First-principles data

- Ba3Fe2BiO9 in P-3m1, neutral Bi-on-Fe antisite, 30-atom cell, from the pure elements: HSE06 (remark: doubtful: it includes the strain energy of another functional's geometry) defect formation energy 1.6 eV
- AgHgSI in P212121, (010) surface, 7.6 Å film: HSEsol conduction band minimum below the vacuum level 3.7 eV
- Y2MnZrS6 in R3: N12 max. atomic spin moment ms 4.213 μ_B
- ZrTiAs2Te2 in Imm2, (100) surface, 5.4 Å film: PBEsol WF 4.1 eV
- ZrTi2GeO8(100) slab in Cmm2, 9.7 Å film: HISS (remark: doubtful: it includes the strain energy of another functional's geometry) surface energy 1.0 J m-2
- defect chalcopyrite ZnGa2Se4 in I-4, Cd substituting for Zn, 1 in 5: MACE-MPA-0 (machine-learned potential) ΔE_sub 0.2 eV
- Sr2Pd2Ga(100) slab in C2/c, 9.8 Å film: r2SCAN+SOC calculated bandgap energy 0.0 eV
- ZrTiCoGe in Pmc2_1: r2SCAN DOS within ~0.4 eV of EF 0.797 states/eV per atom
- CdHg2SeTe2(100) slab in Imm2, 11.3 Å film: HISS+SOC calculated bandgap energy 1.3 eV
- Hf2Co2In(100) slab in P4/mbm, 7.1 Å film: HSE06 (remark: doubtful: it includes the strain energy of another functional's geometry) surface energy 2.0 J m-2
- MgNi2Al(110) slab in P4/mmm, 8.1 Å film: WC (remark: doubtful: it includes the strain energy of another functional's geometry) surface energy 1.6 J m-2
- Rb2SrSn2Se4 in C2/m: rev-vdW-DF2 (remark: doubtful: it includes the strain energy of another functional's geometry) formation energy -1.1 eV atom⁻¹